| Compound | Symmetry | Case | Theory | Remark | Result | lab value |
|---|---|---|---|---|---|---|
| Rb2NbSeBr3Cl2 | Fmm2 | - | r2SCAN+D3(BJ)-ATM | - | mean electronic relative permittivity 3.625; long-wavelength refractive index (mean over directions) 1.904 | - |
| monoclinic LiCdInSe$_{3}$ | Cm | +2.4% biaxial strain in the (001) plane, other dimensions held | r2SCAN+D4 | - | mean electronic relative permittivity 5.714; long-wavelength refractive index (mean over directions) 2.390 | - |
| Fr2NaGaCl6 | Fm-3m | - | PBEsol | - | mean electronic relative permittivity 3.157; long-wavelength refractive index (mean over directions) 1.777; birefringence (extraordinary less ordinary index) 0.000 | - |
| monoclinic CdMg$_{4}$S$_{2}$Te$_{3}$ | Cm | - | r²SCAN | - | mean electronic relative permittivity 4.983; long-wavelength refractive index (mean over directions) 2.232 | - |
| KScTe2 | P63/mmc | - | LDA | doubtful | mean electronic relative permittivity 9.098; long-wavelength refractive index (mean over directions) 3.016 | - |
| triclinic ScAl$_{4}$Sb$_{2}$P$_{3}$ | P1 | - | r²SCAN | - | mean electronic relative permittivity 9.340; long-wavelength refractive index (mean over directions) 3.056 | - |
| monoclinic BaPbS$_{2}$ | Pm | - | PBEsol | doubtful | mean electronic relative permittivity 8.365; long-wavelength refractive index (mean over directions) 2.892 | - |
| orthorhombic K$_{2}$Li$_{2}$SnTe$_{4}$ | C222 | - | PBEsol | doubtful | mean electronic relative permittivity 6.503; long-wavelength refractive index (mean over directions) 2.550 | - |
| monoclinic Ba$_{3}$In$_{2}$As$_{3}$P | C2 | - | PBEsol | doubtful | mean electronic relative permittivity 11.13; long-wavelength refractive index (mean over directions) 3.336 | - |
| hexagonal BaPbSe$_{2}$ | P6$_{3}$/mmc | - | PBEsol | doubtful | mean electronic relative permittivity 8.570; long-wavelength refractive index (mean over directions) 2.927 | - |
| ScSnIO6 | P312 | +2.4% biaxial strain in the (0001) plane, other dimensions held | PBEsol | doubtful | mean electronic relative permittivity 5.684; long-wavelength refractive index (mean over directions) 2.384 | - |
| monoclinic InGaSSe$_{2}$ | Cc | - | PBEsol | - | mean electronic relative permittivity 5.687; long-wavelength refractive index (mean over directions) 2.385 | - |
| monoclinic PbCO$_{2}$Cl | C2/m | +2% biaxial strain in the (010) plane, other dimensions held | SOGGA | - | mean electronic relative permittivity 4.443; long-wavelength refractive index (mean over directions) 2.108 | - |
| antifluorite Li$_{2}$Te | Fm$\bar{3}$m | - | r²SCAN | - | mean electronic relative permittivity 4.559; long-wavelength refractive index (mean over directions) 2.135; birefringence (extraordinary less ordinary index) 0.000 | - |
| tetragonal Cu$_{2}$ZnZrSe$_{4}$ | I$\bar{4}$2m | +3% shear strain between [001] and [100] | PBEsol | doubtful | mean electronic relative permittivity 10.59; long-wavelength refractive index (mean over directions) 3.253 | - |
| trigonal MgCdZnO$_{3}$ | P$\bar{3}$m1 | - | PBEsol | doubtful | mean electronic relative permittivity 5.086; long-wavelength refractive index (mean over directions) 2.255 | - |
| Sc3GaO6 | R-3 | - | r2SCAN+D3(BJ) | - | mean electronic relative permittivity 4.176; long-wavelength refractive index (mean over directions) 2.043; birefringence (extraordinary less ordinary index) -0.015 | - |
| tetragonal Ag$_{2}$GaBO$_{4}$ | I$\bar{4}$ | - | PBEsol | doubtful | mean electronic relative permittivity 5.419; long-wavelength refractive index (mean over directions) 2.328 | - |
| rhombohedral CsK$_{2}$BiF$_{6}$ | R3 | at 3 GPa | r2SCAN+D3(BJ) | - | mean electronic relative permittivity 2.303; long-wavelength refractive index (mean over directions) 1.518; birefringence (extraordinary less ordinary index) -0.023 | - |
| tetragonal HfTiN$_{2}$O | I4mm | +1.6% biaxial strain in the (110) plane | PBEsol | doubtful | mean electronic relative permittivity 7.388; long-wavelength refractive index (mean over directions) 2.718 | - |
| triclinic ZnGa$_{2}$Se$_{3}$Te | P1 | - | r²SCAN | - | mean electronic relative permittivity 7.331; long-wavelength refractive index (mean over directions) 2.708 | - |
| orthorhombic Ca$_{2}$MgTe$_{3}$ | Immm | - | PBEsol | - | mean electronic relative permittivity 7.475; long-wavelength refractive index (mean over directions) 2.734 | - |
| rhombohedral CaHgCl$_{2}$ | R$\bar{3}$m | - | HLE16 | - | mean electronic relative permittivity 2.589; long-wavelength refractive index (mean over directions) 1.609; birefringence (extraordinary less ordinary index) -0.090 | - |
| cubic TlI | Fm$\bar{3}$m | - | PBEsol | - | mean electronic relative permittivity 6.574; long-wavelength refractive index (mean over directions) 2.564; birefringence (extraordinary less ordinary index) 0.000 | TlI (Cmcm): electronic permittivity = 7.7 (square of refractive index, labelled sodium D line); TlI (β): refractive index = 2.78 (at 750 nm) |